First-principles data

We ran r2SCAN+rVV10 with independent particles and HSE06's gap, at 589 nm on InSiS3 (space group P1) and found that its birefringence at 589 nm, if that lies below the direct gap is 0.073 and its refractive index at 589 nm, if that lies below the direct gap is 2.54.
We ran r2SCAN with independent particles and HSE06's gap, at 589 nm on MgSnB2O6 (space group R-3, rhombohedral) and found that its birefringence at 589 nm, if that lies below the direct gap is 0.083 and its refractive index at 589 nm, if that lies below the direct gap is 1.76.
When BiO2 (bismuth tetroxide) (space group C2/c, monoclinic) is calculated with r2SCAN with independent particles and HSE06's gap, at 589 nm, the birefringence at 589 nm, if that lies below the direct gap is 0.244 and the refractive index at 589 nm, if that lies below the direct gap is 2.56.
When scheelite-type lithium yttrium double molybdate (space group I-4, tetragonal) is calculated with r2SCAN with independent particles and HSE06's gap, at 589 nm, the birefringence at 589 nm, if that lies below the direct gap is 0.078 and the refractive index at 589 nm, if that lies below the direct gap is 2.15.
When NaInO2 (space group R-3m) is calculated with r2SCAN with independent particles and HSE06's gap, at 589 nm, the birefringence at 589 nm, if that lies below the direct gap is 0.076 and the refractive index at 589 nm, if that lies below the direct gap is 1.88.
When Y2Sr3Ge3O12 garnet is calculated with r2SCAN with independent particles and HSE06's gap, at 589 nm, the birefringence at 589 nm, if that lies below the direct gap is 0.000 and the refractive index at 589 nm, if that lies below the direct gap is 1.81.
When La3GaSe6 (space group Cmc21) is calculated with r2SCAN with independent particles and HSE06's gap, at 589 nm, the birefringence at 589 nm, if that lies below the direct gap is 0.078 and the refractive index at 589 nm, if that lies below the direct gap is 2.77.
When BiOF (bismuth oxide fluoride) (space group Pbcm, orthorhombic) is calculated with r2SCAN with independent particles and HSE06's gap, at 589 nm, the birefringence at 589 nm, if that lies below the direct gap is 0.101 and the refractive index at 589 nm, if that lies below the direct gap is 2.17.
We ran r2SCAN with independent particles and HSE06's gap, at 589 nm on ZrRaO3 (space group Pm-3m, cubic) and found that its birefringence at 589 nm, if that lies below the direct gap is 0.000 and its refractive index at 589 nm, if that lies below the direct gap is 2.10.
When BeCdTe2 (space group P-4m2, tetragonal) is calculated with r2SCAN+rVV10 with independent particles and HSE06's gap, at 589 nm, the birefringence at 589 nm, if that lies below the direct gap is 0.063 and the refractive index at 589 nm, if that lies below the direct gap is 2.91.
We ran r2SCAN+rVV10 with independent particles and HSE06's gap, at 589 nm on GaZnLiSe3 (space group Cm, monoclinic) and found that its birefringence at 589 nm, if that lies below the direct gap is 0.008 and its refractive index at 589 nm, if that lies below the direct gap is 2.54.
When Zn2NiTa2O8 (space group C2/c) is calculated with r2SCAN with independent particles and HSE06's gap, at 589 nm, the birefringence at 589 nm, if that lies below the direct gap is 0.030 and the refractive index at 589 nm, if that lies below the direct gap is 2.05.
When AlYN2 (space group Pna2_1, orthorhombic) is calculated with r2SCAN with independent particles and HSE06's gap, at 589 nm, the birefringence at 589 nm, if that lies below the direct gap is 0.058 and the refractive index at 589 nm, if that lies below the direct gap is 2.33.
When ordered Mg0.8Cd0.2Te (space group P3m1, trigonal) is calculated with r2SCAN with independent particles and G0W0's gap, at 589 nm, the birefringence at 589 nm, if that lies below the direct gap is 0.011 and the refractive index at 589 nm, if that lies below the direct gap is 2.37.
When KNaNbOF5 (space group P4/nmm) is calculated with r2SCAN with independent particles and HSE06's gap, at 589 nm, the birefringence at 589 nm, if that lies below the direct gap is 0.137 and the refractive index at 589 nm, if that lies below the direct gap is 1.50.
When LiMgAlMo3O12 (space group R-3) is calculated with r2SCAN with independent particles and HSE06's gap, at 589 nm, the birefringence at 589 nm, if that lies below the direct gap is 0.008 and the refractive index at 589 nm, if that lies below the direct gap is 1.89.
We ran r2SCAN+rVV10 with independent particles and HSE06's gap, at 589 nm on Mg2GeSiN4 (space group Pc) and found that its birefringence at 589 nm, if that lies below the direct gap is 0.022 and its refractive index at 589 nm, if that lies below the direct gap is 2.07.
When Ga2TeSe2 (space group I4_1md, tetragonal) is calculated with r2SCAN with independent particles and HSE06's gap, at 589 nm, the birefringence at 589 nm, if that lies below the direct gap is 0.018 and the refractive index at 589 nm, if that lies below the direct gap is 2.78.
We ran r2SCAN+U with independent particles and r2SCAN+U's gap, at 589 nm on cavoite (V3CaO7) and found that its birefringence at 589 nm, if that lies below the direct gap is 0.280 and its refractive index at 589 nm, if that lies below the direct gap is 2.18.
We ran r2SCAN with independent particles and G0W0's gap, at 589 nm on Ga2MgSiN4 (space group I-42m, tetragonal) and found that its birefringence at 589 nm, if that lies below the direct gap is 0.019 and its refractive index at 589 nm, if that lies below the direct gap is 2.11.
When ScAl3N4 (space group I-42m) is calculated with r2SCAN with independent particles and HSE06's gap, at 589 nm, the birefringence at 589 nm, if that lies below the direct gap is 0.001 and the refractive index at 589 nm, if that lies below the direct gap is 2.22.
We ran r2SCAN+rVV10 with independent particles and HSE06's gap, at 589 nm on ordered Ga0.5Al0.5N (space group Pna2_1, orthorhombic) and found that its birefringence at 589 nm, if that lies below the direct gap is 0.035 and its refractive index at 589 nm, if that lies below the direct gap is 2.15.
When Y3InSe6 (space group Cmc21) is calculated with r2SCAN with independent particles and HSE06's gap, at 589 nm, the birefringence at 589 nm, if that lies below the direct gap is 0.121 and the refractive index at 589 nm, if that lies below the direct gap is 2.86.
We ran r2SCAN with independent particles and HSE06's gap, at 589 nm on ScAlB2O6 (space group R-3, rhombohedral) and found that its birefringence at 589 nm, if that lies below the direct gap is 0.053 and its refractive index at 589 nm, if that lies below the direct gap is 1.79.
When Ga2TiO5 (space group Cmcm) is calculated with r2SCAN+rVV10 with independent particles and HSE06's gap, at 589 nm, the birefringence at 589 nm, if that lies below the direct gap is 0.054 and the refractive index at 589 nm, if that lies below the direct gap is 2.05.
When SrGeTeO6 (space group P312, trigonal) is calculated with r2SCAN with independent particles and HSE06's gap, at 589 nm, the birefringence at 589 nm, if that lies below the direct gap is 0.047 and the refractive index at 589 nm, if that lies below the direct gap is 1.79.
We ran r2SCAN+rVV10 with independent particles and HSE06's gap, at 589 nm on ZnHgCa2S4 (space group I-42m, tetragonal) and found that its birefringence at 589 nm, if that lies below the direct gap is 0.091 and its refractive index at 589 nm, if that lies below the direct gap is 2.36.
When Mg3Te2Se (space group Cc) is calculated with r2SCAN with independent particles and HSE06's gap, at 589 nm, the birefringence at 589 nm, if that lies below the direct gap is 0.002 and the refractive index at 589 nm, if that lies below the direct gap is 2.35.